Simulation summary

InAl2GaP3As (Pm, monoclinic) | PBEsol | harmonic mean of the directional hole effective masses: 0.287 m0 | Hill-averaged shear modulus G_H: 40.33 GPa | E_Hill: 103.0 GPa | ΔE_mix vs. Pm InGa3P3As and Pm InAl3P3As: -1.622 meV per atom | isotropic Poisson ratio (VRH): 0.277 | empirically predicted hardness H_V: 6.090 GPa
TiV7O16 (P1) | WC | net magnetization: 0.3 μB/atom
IrNi (I41/amd, tetragonal) | vdW-DF-C09 | calculated band gap E_g: 0.0 eV
Cu5Ag4 (I4/mmm, tetragonal) | r2SCAN | near-Fermi-level density of states (DOS, window half-width ≈ 0.4 eV): 0.267 states/eV per atom
Ga3Al3N4As2 (P3m1, trigonal), neutral Va_{Ga} defect (next to 4 N), 36-atom cell, chemical potentials of the pure elements | HSE06 (remark: doubtful: it includes the strain energy of another functional's geometry) | defect formation enthalpy ΔH_f: 1.1 eV
Nb3In (Pm-3n, cubic), Ga_{Nb} defect, substituted fraction x = 1/24 | r2SCAN | near-Fermi-level density of states (DOS, window half-width ≈ 0.4 eV): 1.018 states/eV per atom
La2PdZnO6 (R-3), neutral La vacancy, 30-atom cell | PBEsol | total magnetic moment per cell: 2.997 μ_B | largest on-site spin moment: 0.392 μ_B
LaRuIrGa2 (I-4m2, tetragonal) | MACE-MPA-0 (machine-learned potential) | Hill-averaged shear modulus G_H: 38.61 GPa | E_Hill: 102.0 GPa | C11: 148.3 GPa | C12: 78.39 GPa | C13: 67.63 GPa | C33: 131.4 GPa
B20 FeSi, Zn_{Si} defect, substituted fraction x = 1/16 | r2SCAN (remark: doubtful: the cells may be in different spin or electronic states, so their differences needn't come from the stated change) | lattice volume change on a per-atom basis: 3.853 %
In5Sn2 (C2/m) | HSE06 (remark: doubtful: it includes the strain energy of another functional's geometry) | formation energy from the elements: 0.0 eV atom⁻¹
Co3RhCu4Al8 (Imm2, orthorhombic) | HSE06 | near-Fermi-level density of states (DOS, window half-width ≈ 0.4 eV): 0.089 states/eV per atom
rock-salt YS(0 0 1), 13.6-Å-thick slab | r2SCAN | average distance from each atom to its closest neighbor: 2.716 angstrom | vertical distance between the film's topmost and bottommost nuclei: 11.48 angstrom | separation of the closest pair of atoms: 2.645 angstrom
Ti6PtNiSi8 (Pm, monoclinic), neutral Ni_{Si} defect (site 7 of 8), 32-site supercell | OFR2 | near-Fermi-level density of states (DOS, window half-width ≈ 0.4 eV): 0.606 states/eV per atom
CrMnRh6 (P4/mmm, tetragonal), Mg_{Mn} defect, substituted fraction x = 1/4 | PBEsol+DMFT | largest paramagnetic-state d-shell local moment at long times: 3.450 μ_B | maximum short-time (τ = 0) d-shell moment: 3.663 μ_B
ordered Hg0.5Zn0.5Te (P3m1, trigonal), Cl_{Te} defect (next to 4 Hg), substituted fraction x = 1/16 | vdW-DF2 | substitutional energy: -0.7 eV
La2Zn2In(1 0 0) (P4/mbm, tetragonal), 14.4-Å-thick slab | r2SCAN | specific surface energy: 1.0 J/m²
Cs2BiF6(10-10) (P-3m1, trigonal), 11.2-Å-thick slab | HSE06 (remark: doubtful: it includes the strain energy of another functional's geometry) | specific surface energy: 0.1 J/m²
Sr3NbTi2O9 (P-3m1), Cl substituting for O (next to 2 Ti), 1 in 27 | r2SCAN | lattice parameter along the a axis: 5.631 angstrom | lattice constant c: 6.907 angstrom | ⟨d⟩ from the doped site to its 2 NNs: 2.362 angstrom | lattice volume change on a per-atom basis: 2.902 %
Hg3SSe2(1 0 0) (Cmc21, orthorhombic), 19.2-Å-thick slab | rev-vdW-DF2 | conduction band minimum below the vacuum level: 5.4 eV
NaRaAgAs2 (F222, orthorhombic) | r2SCAN | bulk modulus B: 45 GPa
Ta2W3Mo2(0001) (R-3m, rhombohedral), 12.9-Å-thick slab | BLYP | near-Fermi-level density of states (DOS, window half-width ≈ 0.2 eV): 0.859 states/eV per atom
Al3PAs2 (Pm, monoclinic), neutral P_{Al} defect (site 3 of 6), 48-site supercell | HSE06 | average outward breathing displacement of the defect's nearest neighbours: 0.060 angstrom | maximum host-atom displacement Δr_max: 0.223 angstrom
Pd8In(1 1 0) (I4/mmm, tetragonal), 11.8-Å-thick slab | PBEsol | near-Fermi-level density of states (DOS, window half-width ≈ 0.2 eV): 1.273 states/eV per atom
HfGe3O8 (P2/m, monoclinic), neutral Va_{O} defect (site 4 of 4), 48-atom cell, chemical potentials of the pure elements | r2SCAN | defect formation enthalpy ΔH_f: 5.8 eV